Computed values

* H in place of one Ti atom 4.5 Å below the Ti(0001) surface, H sits at the side of the vacancy, whose formation is included: r²SCAN+rVV10 on rescaled rev-vdW-DF2 geometries (remark: the same calculation in rev-vdW-DF2 missed its lab check on pure metals; magnetic, but relaxed without spin) substitution energy of H for Ti, H from gaseous ½ H₂, Ti returned to solid Ti 1.48 eV
* HfO₂ (space group Pca2₁, orthorhombic), Al(Hf)-V(O), charge +2, spin 1/2, on the O site with 4 Hf at a mean 2.18 Å, about C1 symmetry, nucleus: Hf with 7 O at 2.05 to 2.28 Å, 3.7 Å from the atom with the most spin: PBEsol on HSE06 geometries (remark: the electron may be partly the host's own; the isotropic part lacks core polarization) isotropic component of the ¹⁷⁷Hf hyperfine tensor -8.37 MHz, ¹⁷⁷Hf dipolar HFC A_dip (A∥ = A_iso + 2A_dip) 0.24 MHz
* bare MgO(100), C atom (in C5H7O2; bonded to O and 2 C; one of 2 alike) of reacted acetylacetone (enol) (split into C5H7O2 (on Mg) and H (on O)), coverage 0.71 per nm²: r²SCAN ΔSCF on r²SCAN+rVV10 geometries (remark: not checked against measurements; other products may be lower; less sure, as electrons probably drifted into a level that the hole pulls down) core-electron binding-energy shift of C 1s relative to C bonded to O and 2 C in Hacac vapour, C–O 1.25 Å, C–C 1.43 to 1.50 Å -1.72 eV, final-state (screening) part of the C 1s shift (relative to C bonded to O and 2 C in gaseous Hacac, C-O 1.25 Å, C-C 1.43 to 1.50 Å) -1.02 eV
* clean Au(100) surface after uptake of 5.9 H atoms/nm², 1.34 nm² cell: r²SCAN+rVV10 (remark: this method missed its lab check on level shifts) surface work function 5.18 eV, Δφ vs. the unmodified surface 0.06 eV